Calculated properties

Compound & Space group & System & Theory & Result \\
\hline
KNi2ScO6 & C2/m & temperature: 300 & Boltzmann equation in PET-MAD, on a structure that the potential relaxed and DFT didn't & ratio of coherences' conductivity κ$_C$ to total lattice thermal conductivity at 300 K (Boltzmann equation, machine-learned force field) 3 %; four-phonon scattering rate normalized to the total rate for heat-carrying phonons at 300 K (BTE with MLP force constants) 10 %; Λ at κ$_{cum}$/κ$_L$ = 0.5 (MLP-based phonon BTE, 300 K) 13.7 nm \\
MoTc3Al2B4 & Amm2 & - & HSE06 & cell volume per atom 10.5 Å³ per atom \\
tetragonal Al2 Ga1 Sb4 Zn1 & #121 & - & PBEsol & average linear CTE at 300 K from full quasi-harmonic PBEsol calculations 5.4 10⁻⁶/K; fraction of the positive thermal expansion canceled by negative-Grüneisen modes at 300 K (PBEsol) 42 % \\
orthorhombic Ba2 P1 & #62 & - & r²SCAN & ΔE$_f$ -0.95 eV atom⁻¹ \\
hexagonal B6 Nb2 Sc1 & #191 & - & r²SCAN & resistivity ρ at 300 K 9.3 μΩ·cm \\
rhombohedral In1 Rh3 Tb2 & #166 & - & a learned potential, quasi-harmonic to first order, on a structure that the potential relaxed and DFT didn't & thermal expansion coefficient along the c axis at 300 K from a machine-learned potential 15.5 10⁻⁶/K \\
orthorhombic tin(II) bromide iodide & #62 & - & r²SCAN+rVV10 & Raman shift of the most intense peak 117 cm^-1; absolute Raman efficiency of the dominant line at wavenumbers greater than 50 cm⁻¹ 2189.0 10⁻⁹ per cm and steradian; differential Raman cross-section per unit volume summed over all non-LO lines above 50 cm⁻¹ 8951.9 10⁻⁹ per cm and steradian; integrated intensity of the strongest Raman peak relative to the total above 50 cm⁻¹ (LO modes excluded) 24 %; highest zone-centre vibrational wavenumber excluding the longitudinal-optical (LO) shift 165 cm^-1 \\
rhombohedral Bi2 Pt3 & #166 & - & PBEsol with the coupling to phonons & γ 6.67 mJ/(mol K²) \\